Simulation summary

1. YLuAl₂O₆ (P3̄m1), under uniaxial strain of +2% in the [11̄00] direction: PET-MAD-S 1.6 (machine-learned potential) total energy per atom referenced to zero strain 2.672 meV atom⁻¹, applied uniaxial stress (σ > 0 for tension) 3.724 GPa
2. Mo₃S₂Se₄ (Cm), (001)-plane biaxial strain: +2.25%, cell clamped out of plane: r2SCAN+D3(BJ) total energy per atom referenced to zero strain 7.437 meV atom⁻¹, mean in-plane stress (negative in compression) 2.726 GPa
3. SrCd2As2 (P-3m1), +1.6% uniaxial strain along [0001], other dimensions held: r2SCAN total energy per atom referenced to zero strain 1.425 meV atom⁻¹, applied uniaxial stress (σ > 0 for tension) 1.347 GPa
4. In₆P₃AsSb₂ (P3m1), +2% [0001] uniaxial strain, lateral dimensions fixed: r2SCAN total energy per atom referenced to zero strain 3.849 meV atom⁻¹, applied uniaxial stress (σ > 0 for tension) 2.085 GPa
5. alpha-PbO2-type germanium dioxide (Pbcn), (010)-plane biaxial strain: -3%: rigid-ion Morse (force field) total energy per atom referenced to zero strain 30.66 meV atom⁻¹, mean in-plane stress (negative in compression) -18.01 GPa
6. tetragonal scheelite lutetium niobate, (001)-plane biaxial strain: +1.6%: r2SCAN total energy per atom referenced to zero strain 5.991 meV atom⁻¹, mean in-plane stress (negative in compression) 5.494 GPa
7. Ag₅F₄I (I4/m), (001)-plane biaxial strain: +2.25%: PET-MAD-S 1.6 (machine-learned potential) total energy per atom referenced to zero strain 6.419 meV atom⁻¹, mean in-plane stress (negative in compression) 2.491 GPa
8. SbGaO2Se (P4mm), -1.5% biaxial strain in the (001) plane: PBEsol+D3(BJ) total energy per atom referenced to zero strain 5.637 meV atom⁻¹, mean in-plane stress (negative in compression) -3.760 GPa
9. CuTi₄Al₅ (P4/mmm), [001]–[110] shear strain: +1.5%: EAM (force field) total energy per atom referenced to zero strain 0.370 meV atom⁻¹, τ_shear 0.468 GPa
10. UIrSi (Pnma), (001)-plane biaxial strain: +0.5%: MACE-MPA-0 (machine-learned potential) total energy per atom referenced to zero strain 0.413 meV atom⁻¹, mean in-plane stress (negative in compression) 0.723 GPa
11. famatinite-type In₀.₇₅Ga₀.₂₅As, under uniaxial strain of -3% in the [001] direction: r2SCAN total energy per atom referenced to zero strain 4.297 meV atom⁻¹, applied uniaxial stress (σ > 0 for tension) -1.618 GPa
12. wurtzite gallium arsenide, (112̄0)-plane biaxial strain: -3%: GFN1-xTB (tight binding) total energy per atom referenced to zero strain 15.07 meV atom⁻¹, mean in-plane stress (negative in compression) -3.350 GPa